Crystal & Symmetry & System & Functional & Remark & Result \\
\hline
InGaZnO4 & P2/m & F on O's site next to N on O's site, Ga and Zn ordered in rows, charge +1, spin 1/2, on the O site with 2 Ga and 2 Zn at a mean 2.03 Å and the O site with 3 In and 1 Zn at a mean 2.12 Å, about Cs symmetry, nucleus: O with 2 Ga at 1.88 to 2.21 Å and 2 Zn at 1.96 to 1.98 Å, 2.79 Å from the atom with the most spin, mean of 2 alike & DD-PBE0 on HSE06 geometries & - & isotropic ¹⁷O hyperfine coupling a -14.2 MHz; axial ¹⁷O hyperfine coupling b (A∥ = a + 2b) -5.80 MHz; quadrupole coupling eQVzz/h of ¹⁷O 2.81 MHz; net spin on the atom (in its Voronoi cell) 0.031 electrons \\
a-SiO$_{2}$ (4.1 Si-CH$_{3}$/nm²) & - & C atom (in a molecule with no bond to the surface; bonded to H and 2 N) of intact adsorbed imidazole, coverage 0.69 per nm² & r²SCAN ΔSCF on r²SCAN+rVV10 geometries & not checked against measurements; one small patch, and a learned potential made the glass & core-level C 1s binding-energy shift (relative to C bonded to H and 2 N in gaseous imidazole) -1.39 eV; initial-state part of the C 1s shift (relative to C bonded to H and 2 N in gaseous imidazole) -0.42 eV; final-state (screening) part of the C 1s shift (relative to C bonded to H and 2 N in gaseous imidazole) -0.97 eV \\
amorphous HfO$_{2}$ surface with OH at an areal density of 6.7 nm⁻² & - & surface Hf atom (bonded to 6 O, and to F of the adsorbate; 3.3 Å below the adsorbate-free surface's top heavy atom; one of 2 alike) beside reacted F2 (split into 2 × F (on Hf)), coverage 0.84 per nm² & r²SCAN ΔSCF on r²SCAN+rVV10 geometries & its lab check passed, but had no case like this; one small patch, and a learned potential made the glass; its calibration, in a metal, may not carry over; other products may be lower; less sure for a transition metal in a compound & core-level Hf 4f7/2 binding energy (from the vacuum level of the adsorbate-free surface, calibrated to one measured line) 20.85 eV \\
dissociation of adsorbed CNH into adsorbed CN and H on Ru(10-11) & - & - & harmonic transition-state theory on RPBE//rev-vdW-DF2 & - & log10 of the forward rate constant in s⁻¹ (200 °C) 6.7; log10 of the forward rate constant in s⁻¹ (300 °C) 7.9; log10 of the forward rate constant in s⁻¹ (400 °C) 8.7; log10 of the backward rate constant in s⁻¹ (300 °C, per site at unit coverages) 4.3 \\
Si(100)-(2×1) surface with every surface dimer terminated by one Cl per atom & - & etch step (*Ge)SiCl3 + *Ge-Cl → *Ge-*Ge + SiCl4(g) (SiCl4 leaving, with a neighbour's Cl; once the site has reacted with 2 Cl2; Ge in place of three of the site's Si neighbours), 1.18 nm² cell & r²SCAN+rVV10 & this method missed its lab check on barriers; includes the strain of a crowded layer & activation barrier 0.40 eV \\